- ordered Ti0.25Hf0.25Zr0.5 (P4/mmm), fixed ScHfZr2 cell: HISS+SOC D(E) averaged from about 0.2 eV below to about 0.2 eV above EF 1.200 states/eV per atom, average electron speed at the Fermi level 3.796 10⁵ m/s
- Mn2Ge (P63/mmc), (0001) in-plane biaxial strain of +1%: DFT (PBEsol) D(E) averaged from about 0.2 eV below to about 0.2 eV above EF 0.927 states/eV per atom, DOS spin polarization near EF -17.26 %, largest single-site spin moment (m_max) 2.256 μB, strain-induced change in total energy 3.173 meV atom⁻¹, average in-plane normal stress (+ tensile, − compressive) 4.269 GPa
- V6SnSb (Pm-3): r2SCAN meta-GGA D(E) averaged from about 0.2 eV below to about 0.2 eV above EF 1.022 states/eV per atom
- inverse Heusler Mn2RuSn (F-43m): r2SCAN+rVV10 D(E) averaged from about 0.2 eV below to about 0.2 eV above EF 0.307 states/eV per atom, average electron speed at the Fermi level 5.044 10⁵ m/s, DOS spin polarization near EF 72.99 %, largest single-site spin moment (m_max) 3.992 μB
- TaRuNiAl (F-43m): DFT (PBEsol) (remark: doubtful: the average over energy may be far from the value at the Fermi level itself, and can even change the other way) D(E) averaged from about 0.2 eV below to about 0.2 eV above EF 0.820 states/eV per atom
- W2Cr3Fe (Amm2), on the lattice of W2Cr3Mo: MS1 D(E) averaged from about 0.2 eV below to about 0.2 eV above EF 0.757 states/eV per atom, DOS spin polarization near EF 20.44 %, largest single-site spin moment (m_max) 1.940 μB
- Sn3Se4Te2 (P3m1): rVV10 D(E) averaged from about 0.2 eV below to about 0.2 eV above EF 0.377 states/eV per atom
- TaMo2N3 (Amm2), fixed TaNb2N3 cell: BLYP D(E) averaged from about 0.2 eV below to about 0.2 eV above EF 0.554 states/eV per atom
- In4Bi (P-3m1): r2SCAN+SOC D(E) averaged from about 0.2 eV below to about 0.2 eV above EF 0.429 states/eV per atom
- MoSiC2 (Pmn21): LAK D(E) averaged from about 0.2 eV below to about 0.2 eV above EF 0.613 states/eV per atom
- SnSe3 (P4/mmm): DFT (PBEsol) (remark: doubtful) D(E) averaged from about 0.2 eV below to about 0.2 eV above EF 0.527 states/eV per atom, average electron speed at the Fermi level 9.229 10⁵ m/s
- Ca2In (I4/mmm): r2SCAN meta-GGA D(E) averaged from about 0.2 eV below to about 0.2 eV above EF 0.608 states/eV per atom, average electron speed at the Fermi level 6.191 10⁵ m/s, direction-averaged ωp 4.820 eV, ħω_p,ab 4.713 eV, ωp ∥ c 5.027 eV, orientationally averaged ρλ figure of merit 15.75 10⁻¹⁶ Ω m²
- Sn2S2SeTe (P3m1): r2SCAN+D3(BJ) D(E) averaged from about 0.2 eV below to about 0.2 eV above EF 0.186 states/eV per atom
- TaNi2Sn (Fm-3m): DFT-LDA D(E) averaged from about 0.2 eV below to about 0.2 eV above EF 0.472 states/eV per atom, average electron speed at the Fermi level 4.675 10⁵ m/s, G_Hill 50.37 GPa, Hill-averaged Young's modulus 140.2 GPa, elastic modulus C11 242.3 GPa, elastic modulus C12 201.6 GPa
- TaIr (P4/mmm): vdW-DF3-opt2 D(E) averaged from about 0.2 eV below to about 0.2 eV above EF 0.721 states/eV per atom, average electron speed at the Fermi level 6.561 10⁵ m/s, direction-averaged ωp 7.639 eV, ħω_p,ab 7.660 eV, ωp ∥ c 7.597 eV, orientationally averaged ρλ figure of merit 6.242 10⁻¹⁶ Ω m²
- Al2Ni3As (R-3m), fixed Mg2Ni3As cell: r2SCAN meta-GGA (remark: doubtful: the average over energy may be far from the value at the Fermi level itself, and can even change the other way) D(E) averaged from about 0.2 eV below to about 0.2 eV above EF 0.500 states/eV per atom
- LaNiO3 (Imma): HSE12s D(E) averaged from about 0.2 eV below to about 0.2 eV above EF 0.112 states/eV per atom
- Fe3Ga (Immm), +1% uniaxial strain along [010]: DFT (PBEsol) D(E) averaged from about 0.2 eV below to about 0.2 eV above EF 0.777 states/eV per atom, average electron speed at the Fermi level 2.914 10⁵ m/s, DOS spin polarization near EF -21.95 %, largest single-site spin moment (m_max) 2.268 μB, strain-induced change in total energy 0.427 meV atom⁻¹, tension-positive uniaxial stress 1.307 GPa; vs experiment: unstrained Fe3Ga (Fm-3m): ordered moment = 1.5 μB (for Fe, 298 K, site A)
- Cu5Al3 (Cmmm): DFT-LDA D(E) averaged from about 0.2 eV below to about 0.2 eV above EF 0.172 states/eV per atom
- Cu2NiPbO4 (P2/m): vdW-DF-cx (remark: not the ground state) D(E) averaged from about 0.2 eV below to about 0.2 eV above EF 0.165 states/eV per atom, DOS spin polarization near EF 79.28 %, largest single-site spin moment (m_max) 1.466 μB
- antiperovskite Er3InC (Pm-3m): HISS (remark: not the ground state) D(E) averaged from about 0.2 eV below to about 0.2 eV above EF 0.072 states/eV per atom, DOS spin polarization near EF 17.85 %, largest single-site spin moment (m_max) 2.994 μB
- W2B (I4/mcm), +1.5% biaxial strain in the (110) plane, other dimensions held: r2SCAN meta-GGA D(E) averaged from about 0.2 eV below to about 0.2 eV above EF 0.538 states/eV per atom, strain-induced change in total energy 13.35 meV atom⁻¹, average in-plane normal stress (+ tensile, − compressive) 11.27 GPa
- HfPtCu2 (P4/mmm): r2SCAN meta-GGA D(E) averaged from about 0.2 eV below to about 0.2 eV above EF 0.857 states/eV per atom
- BaSrCuAs2 (Cmc21), +1.5% shear strain between [001] and [010]: AM05 D(E) averaged from about 0.2 eV below to about 0.2 eV above EF 0.629 states/eV per atom, strain-induced change in total energy 0.401 meV atom⁻¹, tangential stress 0.311 GPa
- Zr4C3N (Cmmm): r2SCAN meta-GGA D(E) averaged from about 0.2 eV below to about 0.2 eV above EF 0.175 states/eV per atom
- LiIrGa2 (Fm-3m): HSE06 hybrid DFT D(E) averaged from about 0.2 eV below to about 0.2 eV above EF 0.300 states/eV per atom, average electron speed at the Fermi level 10.16 10⁵ m/s
- VTi3Si2Ge2 (Pmmm): DFT (PBEsol) D(E) averaged from about 0.2 eV below to about 0.2 eV above EF 0.666 states/eV per atom
- δ-Al3Ni2: optB88-vdW D(E) averaged from about 0.2 eV below to about 0.2 eV above EF 0.259 states/eV per atom
- Nb4VRu (P4/mmm): HSE06 hybrid DFT D(E) averaged from about 0.2 eV below to about 0.2 eV above EF 0.711 states/eV per atom
- W4Rh (R-3m): HSE12s D(E) averaged from about 0.2 eV below to about 0.2 eV above EF 0.980 states/eV per atom
- ordered HgS0.25Se0.75 (R-3m): HSE06 hybrid DFT (remark: doubtful) D(E) averaged from about 0.2 eV below to about 0.2 eV above EF 0.375 states/eV per atom
- IrAgCu3 (Cm), (001) in-plane biaxial strain of +3.6%: SOGGA11 D(E) averaged from about 0.2 eV below to about 0.2 eV above EF 0.639 states/eV per atom, strain-induced change in total energy 30.05 meV atom⁻¹, average in-plane normal stress (+ tensile, − compressive) 9.298 GPa